Computed values

Within DFT-r2SCAN, GaMg₂SrGe (space group No. 107) is found to have a number of electrons in occupied 4p states per Ge atom of 4.0 and an E_F-referenced center of mass of the occupied Ge 4p partial DOS of -2.34 eV. Within DFT-r2SCAN, Sn₂Cu₅Ti (space group No. 123) is found to have a number of electrons in occupied 5p states per Sn atom of 3.5 and an E_F-referenced center of mass of the occupied Sn 5p partial DOS of -4.10 eV. CdAu₂Mg₃Li₂ (space group No. 115) was studied in DFT-r2SCAN, where its number of electrons in occupied 5d states per Au atom equals 9.8, its E_F-referenced center of mass of the occupied Au 5d partial DOS equals -5.00 eV, its number of electrons in occupied 4d states per Cd atom equals 10 and its E_F-referenced center of mass of the occupied Cd 4d partial DOS equals -9.16 eV. Within r2SCAN+U, PuPbLiBr₆ (space group No. 163) is found to have a number of electrons in occupied 6s states per Pb atom of 2.0, a centroid of the occupied Pb 6s PDOS (E_VBM = 0) of -6.94 eV, a number of electrons in occupied 6p states per Pb atom of 1.3, a number of electrons in occupied 6d states per Pu atom of 1.8, a number of electrons in occupied 5f states per Pu atom of 5.2 and a centroid of the occupied Pu 5f PDOS (E_VBM = 0) of -0.57 eV. Sn₄CuIr₃Ba₂ (space group No. 115) was studied in DFT-r2SCAN, where its number of electrons in occupied 5s states per Sn atom equals 1.5, its E_F-referenced center of mass of the occupied Sn 5s partial DOS equals -7.66 eV, its number of electrons in occupied 5p states per Sn atom equals 2.9 and its E_F-referenced center of mass of the occupied Sn 5p partial DOS equals -3.07 eV. InZrPt₂ (space group No. 59) was studied in DFT-r2SCAN, where its number of electrons in occupied 5d states per Pt atom equals 9.0, its E_F-referenced center of mass of the occupied Pt 5d partial DOS equals -3.80 eV, its number of electrons in occupied 4d states per Zr atom equals 3.0, its E_F-referenced center of mass of the occupied Zr 4d partial DOS equals -3.21 eV, its number of electrons in occupied 5s states per In atom equals 1.1 and its E_F-referenced center of mass of the occupied In 5s partial DOS equals -6.81 eV. Ga₂RhRuLa (space group No. 119) was studied in DFT-r2SCAN, where its number of electrons in occupied 4d states per Rh atom equals 8.4, its E_F-referenced center of mass of the occupied Rh 4d partial DOS equals -2.50 eV, its number of electrons in occupied 4s states per Ga atom equals 1.1, its E_F-referenced center of mass of the occupied Ga 4s partial DOS equals -6.96 eV, its number of electrons in occupied 4p states per Ga atom equals 2.1 and its E_F-referenced center of mass of the occupied Ga 4p partial DOS equals -2.77 eV. CrPbF₅ (space group No. 15) was studied in r2SCAN+U, where its number of electrons in occupied 2p states per F atom equals 5.6 and its centroid of the occupied F 2p PDOS (E_VBM = 0) equals -3.68 eV. K2SrCl4 (space group Pbam) was studied in r2SCAN+rVV10, where its number of electrons in occupied 3p states per K atom equals 6.0, its centroid of the occupied K 3p PDOS (E_VBM = 0) equals -10.90 eV, its number of electrons in occupied 3p states per Cl atom equals 5.8 and its centroid of the occupied Cl 3p PDOS (E_VBM = 0) equals -0.74 eV. Within DFT-r2SCAN, Zn(H₂PO₂)₂·H₂O (space group No. 14) is found to have a number of electrons in occupied 2p states per O atom of 5.1 and a centroid of the occupied O 2p PDOS (E_VBM = 0) of -2.81 eV. Within r2SCAN+U, RuMnLaSrO₆ (space group No. 7) is found to have a number of electrons in occupied 5d states per La atom of 1.2, a centroid of the occupied La 5d PDOS (E_VBM = 0) of -4.26 eV, a number of electrons in occupied 4f states per La atom of 0.2, a centroid of the occupied La 4f PDOS (E_VBM = 0) of -3.26 eV, a number of electrons in occupied 3d states per Mn atom of 5.1 and a centroid of the occupied Mn 3d PDOS (E_VBM = 0) of -3.13 eV. Within DFT-r2SCAN, In₉Au₁₁ (space group No. 12) is found to have a number of electrons in occupied 5d states per Au atom of 9.6, an E_F-referenced center of mass of the occupied Au 5d partial DOS of -5.01 eV, a number of electrons in occupied 5s states per In atom of 1.3, an E_F-referenced center of mass of the occupied In 5s partial DOS of -5.78 eV, a number of electrons in occupied 5p states per In atom of 2.1 and an E_F-referenced center of mass of the occupied In 5p partial DOS of -3.87 eV. Within DFT-r2SCAN, CrTl₂O₄ (space group No. 12) is found to have a number of electrons in occupied 6s states per Tl atom of 1.8, a centroid of the occupied Tl 6s PDOS (E_VBM = 0) of -2.66 eV, a number of electrons in occupied 6p states per Tl atom of 0.5, a centroid of the occupied Tl 6p PDOS (E_VBM = 0) of -3.23 eV, a number of electrons in occupied 3d states per Cr atom of 3.9 and a centroid of the occupied Cr 3d PDOS (E_VBM = 0) of -3.97 eV. PtZr₅ (space group No. 65) was studied in DFT-r2SCAN, where its number of electrons in occupied 4d states per Zr atom equals 3.1, its E_F-referenced center of mass of the occupied Zr 4d partial DOS equals -1.54 eV, its number of electrons in occupied 5d states per Pt atom equals 8.9 and its E_F-referenced center of mass of the occupied Pt 5d partial DOS equals -4.04 eV. Within DFT-r2SCAN, Mn₄CaP₁₂ (space group No. 204) is found to have a number of electrons in occupied 3d states per Mn atom of 5.9, an E_F-referenced center of mass of the occupied Mn 3d partial DOS of -2.51 eV, a number of electrons in occupied 3p states per P atom of 3.5 and an E_F-referenced center of mass of the occupied P 3p partial DOS of -4.37 eV. K2Ti(IO3)6 (space group R-3) was studied in DFT-r2SCAN, where its number of electrons in occupied 3p states per K atom equals 6.0, its centroid of the occupied K 3p PDOS (E_VBM = 0) equals -10.90 eV, its number of electrons in occupied 3d states per Ti atom equals 1.9, its centroid of the occupied Ti 3d PDOS (E_VBM = 0) equals -3.51 eV, its number of electrons in occupied 5p states per I atom equals 2.2 and its centroid of the occupied I 5p PDOS (E_VBM = 0) equals -5.05 eV. Within DFT-r2SCAN, Sc₃Y₂Ge₄ (space group No. 62) is found to have a number of electrons in occupied 4d states per Y atom of 2.1, an E_F-referenced center of mass of the occupied Y 4d partial DOS of -2.27 eV, a number of electrons in occupied 3d states per Sc atom of 1.8, an E_F-referenced center of mass of the occupied Sc 3d partial DOS of -1.75 eV, a number of electrons in occupied 4s states per Ge atom of 1.4 and an E_F-referenced center of mass of the occupied Ge 4s partial DOS of -8.45 eV. Ga₄PtCa (space group No. 63) was studied in DFT-r2SCAN, where its number of electrons in occupied 5d states per Pt atom equals 9.0, its E_F-referenced center of mass of the occupied Pt 5d partial DOS equals -4.05 eV, its number of electrons in occupied 4s states per Ga atom equals 1.2, its E_F-referenced center of mass of the occupied Ga 4s partial DOS equals -6.23 eV, its number of electrons in occupied 4p states per Ga atom equals 2.2 and its E_F-referenced center of mass of the occupied Ga 4p partial DOS equals -3.44 eV. NpLi₂Cs₃Br₉ (space group No. 164) was studied in r2SCAN+U, where its number of electrons in occupied 5p states per Cs atom equals 6.0, its centroid of the occupied Cs 5p PDOS (E_VBM = 0) equals -6.87 eV, its number of electrons in occupied 6d states per Np atom equals 2.3, its number of electrons in occupied 5f states per Np atom equals 3.8, its centroid of the occupied Np 5f PDOS (E_VBM = 0) equals -1.43 eV and its number of electrons in occupied 4p states per Br atom equals 5.5. Cs4AsH (space group C2/c) was studied in r2SCAN+rVV10, where its number of electrons in occupied 5p states per Cs atom equals 5.9, its centroid of the occupied Cs 5p PDOS (E_VBM = 0) equals -10.06 eV, its number of electrons in occupied 4s states per As atom equals 1.8, its centroid of the occupied As 4s PDOS (E_VBM = 0) equals -8.29 eV, its number of electrons in occupied 4p states per As atom equals 4.8 and its centroid of the occupied As 4p PDOS (E_VBM = 0) equals -0.33 eV. Ba₆Te₅Se (space group No. 12) was studied in r2SCAN+rVV10, where its number of electrons in occupied 5p states per Ba atom equals 6.0, its centroid of the occupied Ba 5p PDOS (E_VBM = 0) equals -12.48 eV, its number of electrons in occupied 5s states per Te atom equals 1.9, its centroid of the occupied Te 5s PDOS (E_VBM = 0) equals -9.26 eV, its number of electrons in occupied 5p states per Te atom equals 5.4 and its centroid of the occupied Te 5p PDOS (E_VBM = 0) equals -0.94 eV. Within DFT-r2SCAN, CoMg₂H₄ (space group No. 63) is found to have a number of electrons in occupied 3d states per Co atom of 8.2, a centroid of the occupied Co 3d PDOS (E_VBM = 0) of -2.29 eV, a number of electrons in occupied 1s states per H atom of 1.5 and a centroid of the occupied H 1s PDOS (E_VBM = 0) of -5.84 eV. Within r2SCAN+rVV10, AuRuBa₂N (space group No. 123) is found to have a number of electrons in occupied 2p states per N atom of 4.2 and an E_F-referenced center of mass of the occupied N 2p partial DOS of -3.99 eV. Within DFT-r2SCAN, PdGdSb (space group No. 186) is found to have a number of electrons in occupied 5s states per Sb atom of 1.5, an E_F-referenced center of mass of the occupied Sb 5s partial DOS of -10.28 eV, a number of electrons in occupied 5p states per Sb atom of 3.7 and an E_F-referenced center of mass of the occupied Sb 5p partial DOS of -3.42 eV.